HSE06 (VASP, on relaxed structures, arrangements: 3) gives an elementary silicon diffusion step along the O–Si⁴⁺–O linkage in model A of the Si(001)–SiO₂ boundary (around site 1, Si–O–Si = 118° and 132°) a formation energy relative to the atom in crystalline Si of 4.81 eV.